Calculated properties

dielectric-dependent PBE0 run on a-SiO0.8N0.8/InGaP2 insulator-semiconductor interface (remark: a learned potential made the glass; this method failed its lab check) finished: calculated Eg,ins = 6.428 eV
dielectric-dependent PBE0 run on amorphous La0.7Si0.3O1.65 on monolayer MoS2 (remark: a learned potential made the glass; this method failed its lab check) finished: calculated Eg,ins = 6.031 eV
dielectric-dependent PBE0 run on a-Ga2Mg2O5/4H-SiC insulator-semiconductor interface (remark: a learned potential made the glass) finished: calculated Eg,ins = 5.152 eV
dielectric-dependent PBE0 run on amorphous Y0.6Al0.4O1.5 on GaN (remark: a learned potential made the glass) finished: calculated Eg,ins = 6.206 eV